{"compound": "orthorhombic SnBa3As3", "space_group": "Pnma", "method": "r²SCAN+rVV10", "energy of formation [eV/atom]": -1.16}
{"compound": "Ru2GaAl", "space_group": "P4/mmm", "method": "r²SCAN", "energy of formation [eV/atom]": -0.52}
{"compound": "orthorhombic RhMgCuO4", "space_group": "Imma", "method": "r²SCAN", "energy of formation [eV/atom]": -1.42}
{"compound": "tetragonal AlPt6V", "space_group": "P4/mmm", "method": "r²SCAN", "energy of formation [eV/atom]": -0.64}
{"compound": "orthorhombic Co5Mg2P3", "space_group": "Cmc21", "method": "r²SCAN", "energy of formation [eV/atom]": -0.40}
{"compound": "Pr4CoBr5", "space_group": "C2/m", "method": "r²SCAN+rVV10", "energy of formation [eV/atom]": -1.53}
{"compound": "monoclinic ScAgRbCl6", "space_group": "C2", "method": "r²SCAN+rVV10", "energy of formation [eV/atom]": -1.81}
{"compound": "tetragonal Pa3Fr4O10", "space_group": "I4/mmm", "method": "r²SCAN", "energy of formation [eV/atom]": -2.95}
{"compound": "orthorhombic Ir5V3", "space_group": "Cmmm", "method": "r²SCAN", "energy of formation [eV/atom]": -0.54}
{"compound": "Bi2MnGeS6", "space_group": "R3", "method": "r²SCAN", "energy of formation [eV/atom]": -0.43}
{"compound": "trigonal CoZnMgF6", "space_group": "P-31c", "method": "r²SCAN+U", "energy of formation [eV/atom]": -2.90}
{"compound": "rhombohedral PaNi3O6", "space_group": "R3", "method": "r²SCAN+U", "energy of formation [eV/atom]": -2.02}
{"compound": "orthorhombic Ga2La6Ge", "space_group": "Immm", "method": "r²SCAN", "energy of formation [eV/atom]": -0.50}
{"compound": "orthorhombic Pd3K2Se4", "space_group": "Fddd", "method": "r²SCAN+rVV10", "energy of formation [eV/atom]": -0.79}
{"compound": "monoclinic AmCrI6", "space_group": "C2/m", "method": "r²SCAN+U+rVV10", "energy of formation [eV/atom]": -0.89}
{"compound": "cubic Gd3CCl3", "space_group": "I4132", "method": "r²SCAN", "energy of formation [eV/atom]": -1.79}